First-principles data

crystal  space group  theory  lowest optical-branch frequency at the BZ center (negative for an imaginary mode) [cm^-1]
ZrSnS4  P21/m  MACE-MPA-0+D3(BJ) (machine-learned potential)  45.83